anisotropic Eliashberg theory in r²SCAN run on cubic actinium hydride AcH2 (Fm-3m, No. 225) finished: superconducting transition temperature from anisotropic Eliashberg theory with the r2SCAN functional = 0.0 K
anisotropic Eliashberg theory in r²SCAN run on tetragonal intermetallic BaZnAl3 (I4mm, No. 107) finished: superconducting transition temperature from anisotropic Eliashberg theory with the r2SCAN functional = 0.3 K